Computed values

Within r2SCAN+rVV10, zinc orthostannate (101) [spinel (111)] deposited on ilmenite-type calcium stannate (01-12) is found to have an interface dipole of 1.03 eV.